DFT results

A (11-20) surface slab of HfN (about 8 Å thick, with Zr for the outermost Hf) was studied in HSE06 hybrid DFT, where its DOS within ~0.2 eV of EF equals 0.238 states/eV per atom. Rh-site Au (Au_Rh) (site 4 of 4) in RuRh7Pt4 (P-3m1) (3.57% Au) was studied in HISS, where its DOS within ~0.4 eV of EF equals 0.890 states/eV per atom. The (11-20) surface plane of Sr2AsCl (R-3m) (6.7 Å film) was studied in HISS, where its calculated energy band gap equals 1.06 eV. LiNbO2 (R3m) was studied in r2SCAN+D3(BJ), where its E_form equals -2.63 eV atom⁻¹. The (100) surface plane of Mg4MnSTe4 (I-4) (14.7 Å film) was studied in GGA-PBEsol, where its average nearest-neighbor distance ⟨dNN⟩ equals 2.593 angstrom, its slab thickness between the outermost nuclei equals 13.74 angstrom and its minimum nearest-neighbour distance equals 2.464 angstrom. Within DD-r2SCANH, SnSi9 (I-4) is found to have a calculated max. energy gap near EF of 1.081 eV and a calculated E_LUMO − E_HOMO of 1.081 eV. Within GGA-PBEsol, Sc3FeC3 (Cmcm) is found to have an a-axis lattice constant of 7.967 angstrom, a b of 9.528 angstrom and a lattice constant c of 4.638 angstrom. Within r2SCAN meta-GGA, Co4NiCu2 (R3m) is found to have a DOS within ~0.4 eV of EF of 0.774 states/eV per atom, a spin polarisation of the electronic states near the Fermi level of -65.12 % and a largest atomic spin magnetic moment of 1.956 μ_B. Within PET-OMat-S (machine-learned potential), HfTiN2 (I41/amd) (remark: without LO-TO splitting) is found to have a maximum zone-center phonon frequency (no LO-TO splitting) of 532 cm⁻¹. Fe substituting for Ni (site 2 of 3) in NiAl (P3m1) (16.7% Fe) was studied in rSCAN, where its DOS within ~0.4 eV of EF equals 0.572 states/eV per atom, its spin polarisation of the electronic states near the Fermi level equals -18.27 %, its total spin magnetic moment of the cell equals 3.035 μ_B and its largest atomic spin magnetic moment equals 2.798 μ_B. RuZn4Cd2 (I4/mmm) was studied in r2SCAN+SOC (remark: doubtful: it includes the strain energy of another functional's geometry), where its mixing energy relative to RuZn6 and RuCd6 in the Fm-3m structure equals 69.83 meV atom⁻¹. The (101) surface of VSn2 (I4/mcm) (6.2 Å film) was studied in HSE06 hybrid DFT, where its DOS within ~0.2 eV of EF equals 0.094 states/eV per atom, its spin polarisation of the electronic states near the Fermi level equals 16.76 % and its largest atomic spin magnetic moment equals 2.018 μ_B. The (11-20) surface plane of NbAu2Ag (R3m) (7.3 Å film) was studied in r2SCAN meta-GGA, where its specific surface energy equals 1.35 J/m^2. Within r2SCAN meta-GGA, the (010) surface plane of RbGeF2Cl (P2_1/m) (15.0 Å film) is found to have an ionization potential of 6.13 eV. Pb-site As (As_Pb) in tetragonal PbO (1 in 16) was studied in vdW-DF-cx (remark: doubtful: it includes the strain energy of another functional's geometry), where its substitution energy E_sub equals 1.42 eV. Within HSEsol+SOC, the (100) surface plane of BaAu3Si (I4mm) (9.3 Å film) is found to have a work function of 3.66 eV. The (0001) surface plane of Sc4Ir3 (R-3m) (14.6 Å film) was studied in HSE06 hybrid DFT, where its work function equals 2.90 eV. Within HSE06 hybrid DFT, Mg-site Pb (Pb_Mg) in EuMg2H6 (P4/mmm) (1 in 8) (remark: doubtful) is found to have a calculated max. energy gap near EF of 1.373 eV, a calculated E_LUMO − E_HOMO of 1.373 eV, a total spin magnetic moment of the cell of 28 μ_B and a largest atomic spin magnetic moment of 6.841 μ_B. Within GGA-PBEsol, a neutral Ca-on-Sr antisite (site 1 of 2) in Sr3Ca4Zn (P4/mmm) (32-atom cell) is found to have a DOS within ~0.4 eV of EF of 1.181 states/eV per atom. Ba2PtAs2 (C2/m) was studied in HSEsol, where its DOS within ~0.4 eV of EF equals 0.312 states/eV per atom. Within r2SCAN meta-GGA, C-site Ge (Ge_C) in Y2CBr2 (R-3m) (1 in 7) is found to have a calculated max. energy gap near EF of 0.920 eV and a calculated E_LUMO − E_HOMO of 0.920 eV. Mg2La3B (P2/m) was studied in mBEEF, where its calculated energy band gap equals 0.00 eV. A two-dimensional structure of Zr2NbTe6 (C2/m) (1 layer) was studied in DFT-LDA, where its work function equals 4.98 eV. CaLaAl2Si2 (C2/m) was studied in GGA-PBEsol, where its average volume per atom equals 22.0 Å³/atom. Sb-site In (In_Sb) (site 2 of 2) in GeSb2Te4 (R3m) (1 in 8) was studied in DFT-LDA (remark: doubtful: it includes the strain energy of another functional's geometry), where its substitution energy E_sub equals -0.47 eV. The (010) surface of Na2CuF4 (P21/c) (9.2 Å film) was studied in r2SCAN meta-GGA, where its EA equals 3.81 eV. Within HSE06 hybrid DFT, the (010) surface plane of IrF4 (Fdd2) (14.3 Å film) is found to have a calculated energy band gap of 0.82 eV. Within PBEsol+U+D3(BJ), the (111) surface plane of Cs2NpBr6 (Fm-3m) (19.0 Å film) is found to have a magnetic moment of 0.33 μB/atom. Ba3Au8Sn3 (C2/m) was studied in HSE06 hybrid DFT, where its E_form equals -0.55 eV atom⁻¹. LaAl2Si2 (Fmmm) was studied in HSE06 hybrid DFT, where its calculated energy band gap equals 0.00 eV. Within GGA-PBEsol, the (110) surface of VNbO4 (C2/m) (3.7 Å film) is found to have a work function of 4.53 eV. Within r2SCAN meta-GGA, Si-site As (As_Si) (6-fold site) in Zr2Ni12Si7 (P-3) (1 in 14) is found to have a substitution energy E_sub of 0.38 eV.